SiOCH model surface of methylated a-SiO2 (2.8 Si-CH3/nm², 1.4 OH/nm²), reaction O-H* + Si(OH)(OtBu)3 → O-Si(OH)(OtBu)2* + tBuOH (Si(OH)(OtBu)3 = tris(tert-butoxy)(hydroxy)silane), 10 Pa gas pressure, 1.45 nm² cell; transition-state theory on r2SCAN+rVV10 (remark: this method missed its lab check on sticking probabilities; one patch of a glass that a learned potential made; the slab may have a lower form); log10 of the net turnover frequency in s⁻¹ at 150 °C, neglecting competing reactions: -5.8; log10 of the net turnover frequency in s⁻¹ at 250 °C, neglecting competing reactions: -5.5; log10 of the net turnover frequency in s⁻¹ at 350 °C, neglecting competing reactions: -5.3; log10 of the net turnover frequency in s⁻¹ at 450 °C, neglecting competing reactions: -5.1
reduced-density amorphous InGaZnO4 (ρ = 5.24 g cm⁻³), In atom (neighbours O at 2.01, 2.08, 2.09 and 2.11 Å; nearest metal Zn at 3.02 Å; 3.68 Å from the defect) at interstitial H (charge 0; as H on metal; nearest metals Zn at 1.8 Å, Ga at 3.1 Å, Zn at 3.2 Å, In at 3.2 Å and In at 3.3 Å); r2SCAN meta-GGA (remark: a learned potential made the glass; this method's Ga and In couplings were 30 to 70% too small in two measured radicals; the isotropic part lacks core polarization; this form is never the stable one in HSE06); ¹¹⁵In hyperfine tensor average (Axx + Ayy + Azz)/3: -9.7 MHz; ¹¹⁵In HFCC (smallest-magnitude principal component): -8.7 MHz; middle eigenvalue of the In-115 hyperfine matrix (ordered by magnitude): -9.8 MHz; ¹¹⁵In A-tensor principal value (largest by absolute value): -10.5 MHz
cyclo[C(C(C)(CH))CHCHC(CH2)CHCH] adsorbed on Ru(0001); RPBE//rev-vdW-DF2 (remark: the same calculation in rev-vdW-DF2 missed its lab check); formation energy ΔEf with respect to gaseous CH4 and H2: 12.48 eV
non-crystalline HfO2 with 6.7 F atoms per square nanometre, reaction HfBr3* + F* → Hf vacancy + HfFBr3(g) at a top Hf atom (originally bonded to 5 F and 1 O), surface unit cell of 1.19 nm²; ωB97M-V//r2SCAN+rVV10 (remark: not checked against measurements; a state may be metastable; one patch of a glass that a learned potential made; the surface is metastable, as it has a lower form); desorption energy (E_des) of the etch product: 4.48 eV